Simulation summary

the reaction CH3NCH* + O* → CH3NC* + OH* on Mo(111) / harmonic transition-state theory on rev-vdW-DF2 (remark: this method missed its lab check on barriers) / log10 of the forward rate constant in s⁻¹ at 200 °C, per site at unit coverages 5.3 / log10 of the forward rate constant in s⁻¹ at 300 °C, per site at unit coverages 6.6 / log10 of the forward rate constant in s⁻¹ at 400 °C, per site at unit coverages 7.5 / log₁₀(k_−1/s⁻¹), reverse step, per site with θ = 1 for each reacting adsorbate, T = 300 °C 8.5